Task: estimate the r2SCAN result for an O atom (bonded to 2 In and 1 Ga; 2.89 Å from the defect) at an O vacancy holding one H (charge -1; as H on metal; the missing O was bonded to 2 In and 1 Ga; nearest metals Ga at 1.6 Å, In at 1.9 Å, In at 2.3 Å, In at 3.2 Å and Zn at 3.3 Å) in amorphous In-Ga-Zn oxide (In:Ga:Zn = 1:2:1) (remark: not checked against measurements; a learned potential made the glass; metals trap two of the electrons, and in HSE06 such forms are almost never as stable as charge +1; without the cell's charged background, about 0.2 eV higher per unit of positive charge; with the core hole its sign may differ).
Answer: initial-state O 1s binding-energy shift (relative to its element's mean in the defect-free film) -0.20 eV and initial-state O 1s binding-energy shift (relative to the same atom without the defect) 0.14 eV